Sc3AlO6 (space group R-3, rhombohedral)
functional: DFT-PBE
net spin moment: 0.00 Bohr magnetons per atom

Tl2CuCoFeS4 (space group P4222, tetragonal)
functional: HSE06+D3
net spin moment: 0.00 Bohr magnetons per atom

TlBi2O4Br (space group P4/mmm)
functional: r2SCAN+rVV10
net spin moment: 0.00 Bohr magnetons per atom

RhSeI (space group P3m1, trigonal)
functional: r2SCAN+D4
net spin moment: 0.00 Bohr magnetons per atom

cubic CuZrF6 (space group Fm-3m)
functional: DFT (r2SCAN)
remark: the magnetic order is undecided
net spin moment: 0.12 Bohr magnetons per atom

Ag5Ni2Sb2O10 (space group C2/m, monoclinic)
functional: r2SCAN+U
net spin moment: 0.00 Bohr magnetons per atom

GaCrSe2 (space group R-3m, rhombohedral)
functional: DFT-PBE
net spin moment: 0.77 Bohr magnetons per atom

Cs2AuBr (space group P4/mmm, tetragonal)
functional: r2SCAN+rVV10
net spin moment: 0.00 Bohr magnetons per atom

LiAcTc2O6 (space group R-3)
functional: DFT (r2SCAN)
net spin moment: 0.00 Bohr magnetons per atom

NaZnSb (space group P4/nmm, tetragonal)
functional: r2SCAN+rVV10
net spin moment: 0.00 Bohr magnetons per atom

NbN2 (space group I4/mcm, tetragonal)
functional: DFT (r2SCAN)
net spin moment: 0.00 Bohr magnetons per atom

Sb (space group C2/c)
functional: DFT-PBE
net spin moment: 0.00 Bohr magnetons per atom

Ba2EuCu3O6 (space group P4/mmm)
functional: DFT (r2SCAN)
net spin moment: 0.00 Bohr magnetons per atom

Sc2Pt (space group I4/mcm, tetragonal)
functional: DFT-PBE
net spin moment: 0.00 Bohr magnetons per atom

GeTe2 (space group P42/nmc)
functional: r2SCAN+rVV10
net spin moment: 0.00 Bohr magnetons per atom

FeNbI7 (space group Cm)
functional: r2SCAN+U
remark: the magnetic order is undecided
net spin moment: 0.00 Bohr magnetons per atom

WMoCl6 (space group P2/c, monoclinic)
functional: r2SCAN+U+rVV10
net spin moment: 0.00 Bohr magnetons per atom

Ce2OsAl3 (space group R-3m, rhombohedral)
functional: DFT-PBE
net spin moment: 0.00 Bohr magnetons per atom

LiZnFeV2O8 (space group Cm, monoclinic)
functional: r2SCAN+U
net spin moment: 0.00 Bohr magnetons per atom

PoTe2 (space group P-3m1, trigonal)
functional: r2SCAN+rVV10
net spin moment: 0.00 Bohr magnetons per atom

CaMgScF7 (space group Imma, orthorhombic)
functional: DFT (r2SCAN)
net spin moment: 0.00 Bohr magnetons per atom

Ag5AsS4Br2 (space group Amm2, orthorhombic)
functional: r2SCAN+rVV10
net spin moment: 0.00 Bohr magnetons per atom

Fe5NiAs6 (space group Cm, monoclinic)
functional: DFT (r2SCAN)
net spin moment: 0.23 Bohr magnetons per atom

MnNi6BeTe (space group Amm2)
functional: r2SCAN+rVV10
remark: the magnetic order is undecided
net spin moment: 0.67 Bohr magnetons per atom